## cubic CoGaPdSc [F-43m]
PBEsol+SOC results
remark: not the ground state
density of states within about 0.2 eV of the Fermi level: 0.552 states/eV per atom
largest spin moment on one atom: 0.830 μB
largest orbital moment on one atom, in size: 0.048 μB

## orthorhombic Pb3Si3Sn2 [Cmm2]
DFT-HSE06 results
density of states within about 0.2 eV of the Fermi level: 0.084 states/eV per atom

## monoclinic P2SiZr [Pm]
DFT-PBEsol results
density of states within about 0.2 eV of the Fermi level: 0.032 states/eV per atom
shear modulus (Hill average): 90.06 GPa
Young's modulus (Hill average): 218.6 GPa
Poisson's ratio (Hill average): 0.213
longitudinal speed of sound in a polycrystal: 7.335 km/s
transverse speed of sound in a polycrystal: 4.428 km/s

## Mo5Pt [Cmmm]
r2SCAN+SOC results
density of states within about 0.2 eV of the Fermi level: 0.954 states/eV per atom

## SnSTe [P63mc], +2% uniaxial strain along [1-100], other dimensions held
r2SCAN+D3(BJ) results
density of states within about 0.2 eV of the Fermi level: 0.163 states/eV per atom
energy relative to the unstrained cell: 2.547 meV/atom
uniaxial stress, positive in tension: 1.568 GPa

## tetragonal Au5Sn2 [P4/mmm]
OFR2 results
density of states within about 0.2 eV of the Fermi level: 0.282 states/eV per atom

## tetragonal AlBaZn3 [I4mm]
r2SCAN+rVV10 results
density of states within about 0.2 eV of the Fermi level: 0.563 states/eV per atom

## tetragonal IrRuSi2Zr [I-4m2]
DFT-r2SCAN results
density of states within about 0.2 eV of the Fermi level: 0.384 states/eV per atom
Drude plasma energy (mean over directions): 4.760 eV
Drude plasma energy (in the basal plane): 4.202 eV
Drude plasma energy (along c): 5.715 eV
resistivity times mean free path, ρλ (mean over directions): 14.29 10⁻¹⁶ Ω m²
resistivity times mean free path, ρλ (in the basal plane): 16.93 10⁻¹⁶ Ω m²

## tetragonal Cl2Fe2OS2Sr2 [I4/mmm], +2% [001] uniaxial strain
DFT (LDA) results
density of states within about 0.2 eV of the Fermi level: 0.538 states/eV per atom
spin polarisation near the Fermi level: -73.90 %
largest spin moment on one atom: 3.360 μB

## rhombohedral ordered ScTe0.5S0.5 [R3m], -2% biaxial strain parallel to (11-20)
DFT-r2SCAN results
remark: doubtful: the average over energy may be far from the value at the Fermi level itself, and can even change the other way
density of states within about 0.2 eV of the Fermi level: 0.185 states/eV per atom

## tetragonal Cd4Se5Sn [I4/mmm]
HISS results
density of states within about 0.2 eV of the Fermi level: 0.074 states/eV per atom

## tetragonal GaNScY2 [P4/mmm]
DFT-HSE06 results
density of states within about 0.2 eV of the Fermi level: 0.387 states/eV per atom

## trigonal In3Ni2 [P-3m1]
DFT (LDA) results
density of states within about 0.2 eV of the Fermi level: 0.339 states/eV per atom

## rhombohedral Al2PtSr [R3m]
DFT-HSE06 results
density of states within about 0.2 eV of the Fermi level: 0.436 states/eV per atom
mean Fermi velocity: 6.108 10⁵ m/s

## tetragonal AlNbNiRu [I-4m2], pressurized to 8 GPa
DFT-r2SCAN results
density of states within about 0.2 eV of the Fermi level: 0.559 states/eV per atom
mean Fermi velocity: 2.496 10⁵ m/s

## orthorhombic GaSi2Y2 [Immm]
DFT (LDA) results
density of states within about 0.2 eV of the Fermi level: 0.500 states/eV per atom

## tetragonal Ru4TaTi3 [P4/mmm]
optB88-vdW results
density of states within about 0.2 eV of the Fermi level: 0.501 states/eV per atom

## rhombohedral Al4AuCaGe2 [R-3m]
DFT-PBEsol results
density of states within about 0.2 eV of the Fermi level: 0.166 states/eV per atom
shear modulus (Hill average): 44.27 GPa
Young's modulus (Hill average): 110.5 GPa
elastic constant C11: 149.6 GPa
elastic constant C12: 49.80 GPa
elastic constant C13: 38.04 GPa

## orthorhombic Al2CoY [Cmcm]
WC results
density of states within about 0.2 eV of the Fermi level: 0.786 states/eV per atom

## tetragonal AlGePd5 [P4/mmm]
DFT-HSE06 results
density of states within about 0.2 eV of the Fermi level: 0.224 states/eV per atom

## hexagonal CHf2P [P63/mmc]
DFT-r2SCAN results
density of states within about 0.2 eV of the Fermi level: 0.365 states/eV per atom

## Ru2CuAl3 [P3m1]
rMS-RPBEl results
density of states within about 0.2 eV of the Fermi level: 0.559 states/eV per atom

## monoclinic Mg2Pd2Sc [C2/m]
DFT-HSE06 results
density of states within about 0.2 eV of the Fermi level: 0.326 states/eV per atom

## tetragonal AlMoNb2 [P42/mmc], constrained to the V2MoAl lattice
DFT (LDA) results
density of states within about 0.2 eV of the Fermi level: 0.946 states/eV per atom

## SrZrPd2 [P4/mmm], -1.5% biaxial strain in the (001) plane, other dimensions held
rSCAN results
density of states within about 0.2 eV of the Fermi level: 0.625 states/eV per atom

## LaYPtCu [Amm2]
DFT-PBEsol results
density of states within about 0.2 eV of the Fermi level: 0.780 states/eV per atom
mean Fermi velocity: 3.861 10⁵ m/s
shear modulus (Hill average): 23.06 GPa
Young's modulus (Hill average): 63.19 GPa
Drude plasma energy (mean over directions): 4.080 eV
resistivity times mean free path, ρλ (mean over directions): 13.33 10⁻¹⁶ Ω m²

## hexagonal CSi3 [P63mc], constrained to the Ge3C lattice
DFT-HSE06 results
density of states within about 0.2 eV of the Fermi level: 0.030 states/eV per atom

## Ti2W5 [R-3m]
DFT-r2SCAN results
density of states within about 0.2 eV of the Fermi level: 0.859 states/eV per atom

## tetragonal ordered Hf1.5Ti0.5Rh [P4mm], -1.5% biaxial strain parallel to (001)
DFT-r2SCAN results
density of states within about 0.2 eV of the Fermi level: 0.590 states/eV per atom
energy relative to the unstrained cell: 5.094 meV/atom
mean in-plane stress, positive in tension: -3.161 GPa

## orthorhombic Cu2GePt3 [Cmmm]
DFT-HSE06 results
density of states within about 0.2 eV of the Fermi level: 0.243 states/eV per atom
shear modulus (Hill average): 62.22 GPa
Young's modulus (Hill average): 169.2 GPa
Poisson's ratio (Hill average): 0.359
longitudinal speed of sound in a polycrystal: 4.264 km/s
transverse speed of sound in a polycrystal: 1.998 km/s

## monoclinic AgAl2IO3 [Cm]
DFT-PBEsol results
density of states within about 0.2 eV of the Fermi level: 0.075 states/eV per atom

## L12 ZnPt3 [Pm-3m]
DFT-PBEsol results
density of states within about 0.2 eV of the Fermi level: 0.850 states/eV per atom
mean Fermi velocity: 4.483 10⁵ m/s